Simulation summary

MGGAC run on Ag2 Br6 Cr1 (R-3, no. 148) finished: magnetic moment per atom = 0.2 μB/atom